With LAK + Landauer transport, we obtain for H at the Σ5(001) twist GB in fcc Ir (interstitial solute, N/A = 1.35 nm⁻²) (remark: the same calculation in r2SCAN missed its lab check on pure metals' clean boundaries; may not be converged) an additional specific resistance due to the solute of 0.015 fΩ m², a specific resistance of 0.638 fΩ m², a mean electron reflectivity of 56.0 % and an area-normalised Landauer conductance, G/A of 0.8770 ×10¹⁵ S/m².